Simulation summary

With vdW-DF2, we obtain for neutral Si on the Cu site in AuCuSi2 (gold copper silicide) (space group P2/m, No. 10) (32-atom cell, from the pure elements) (remark: doubtful: it includes the strain energy of another functional's geometry) a defect formation enthalpy ΔH_f of 2.15 eV.
Calculations on a Pt atom occupying a Pd lattice site (next to 8 Ag and 4 Pd) in Pd-Ag compound Pd4Ag5 (space group C2/m, No. 12) (1 in 16) with BLYP (remark: doubtful: it includes the strain energy of another functional's geometry) yield a ΔE_sub of 0.20 eV.
Calculations on Ga substituting for Si (next to 3 Hf and 6 Pt) in Hf3Pt4Si4 (space group C2/m) (1 in 12) with DFT-r2SCAN yield a cell length a of 7.883 Å, a cell length b of 13.01 Å, a length of lattice vector c of 4.002 Å, an average distance from the dopant site to its 9 nearest neighbors of 2.673 Å and a relative change in mean atomic volume of 0.490 %.
Calculations on the (110) facet of Ta-Mn-Al compound TaMn4Al3 (space group P4/mmm, No. 123) (10.6 Å film) with DFT-r2SCAN yield an E_surf of 1.80 J/m2.